Computed values

When an O atom (neighbours Ga at 1.88 Å (which has 4 O), Zn at 1.92 Å (4 O), Ga at 1.94 Å (4 O), Ga at 2.34 Å (5 O); 2.44 Å from the defect) at an O vacancy holding two H (charge +1; as two H on metals; the missing O was bonded to 2 In and 2 Zn; nearest metals In at 2.0 Å, In at 2.2 Å, Zn at 2.2 Å, Zn at 2.3 Å and Ga at 3.4 Å) in low-density amorphous InGaZnO4 (5.24 g/cm³) is calculated with DFT (r2SCAN) (remark: a learned potential made the glass; this form is never the stable one in HSE06), the isotropic ¹⁷O hyperfine coupling is -21.1 MHz, the principal ¹⁷O hyperfine value (smallest in size) is -4.9 MHz, the principal ¹⁷O hyperfine value (middle in size) is -5.4 MHz and the principal ¹⁷O hyperfine value (largest in size) is -52.9 MHz.